Task: estimate the HSE result for hydrogen interstitial in low-density a-InGaZnO4 with a density of 4.75 g cm⁻³ (Fermi level at the conduction band edge, relative to ½H2) (remark: a learned potential made the glass; not checked against measurements; some of its traps are shallow in r2SCAN, and may ionise in a larger cell).
Answer: standard deviation over sites of the formation energy (charge -1) 0.35 eV

Q: What does binary-encounter-Bethe (BEB) theory on Hartree-Fock orbitals with an ωB97M-V threshold give for gaseous BN (name: boron mononitride) (remark: not checked against measurements)?
A: The peak total electron-impact ionization cross section is 3.46 Å² and the electron energy at the peak of the ionization cross section is 76 eV.